Calculated properties

formula  space group  method  TDDFT absorption depth at 30.4 nm [nm]  TDDFT absorption depth at 58.4 nm [nm]  TDDFT reflectance at 30.4 nm [%]  TDDFT reflectance at 58.4 nm [%]  α⁻¹(30.4 nm)/α⁻¹(58.4 nm)
vacancy-ordered double perovskite Cs2TeCl6  Fm-3m  DFT (LDA)  85.9  12.2  0.27  10.9  7.0
CrK2Cl6  I4/mmm  DFT (LDA)  82.0  9.3  0.52  8.9  8.8